Crystal	Space group	System	Functional	Remark	Result
orthorhombic SNF₃	Pnma	P = 4 GPa	HSE06+D3	doubtful: two programs disagree under rev-vdW-DF2	volume 12 Å³ per atom
orthorhombic YAu₄In	Cmmm	-	PET-OMat-S (machine-learned potential)	-	formation energy -0.4 eV per atom
cubic Ti₃Sn	Pm3̄m	-0.8% equibiaxial strain in (001)	r2SCAN meta-GGA	-	volume 18 Å³ per atom
tetragonal NbMo₇	P4/mmm	P = 20 GPa	MACE-MPA-0 (machine-learned potential)	-	volume 15 Å³ per atom
cubic CrMn₂Fe	Fm3̄m	-	MS-PBEl	doubtful	volume 12 Å³ per atom
tetragonal MgCo₂Pb	P4/mmm	-	PBEsol+DMFT	-	largest lasting moment of a d shell in the paramagnet 0.287 μB; largest instantaneous moment of a d shell 1.361 μB; mass enhancement of the quasiparticles 1.704
hexagonal ScSeF	P6₃mc	-	r2SCAN meta-GGA	-	lowest optical phonon at the zone centre (negative if imaginary) 68.74 cm⁻¹
tetragonal Sr₂RuMnO₆	P4/mbm	-	mBEEF	-	net magnetic moment 0.6 μB per atom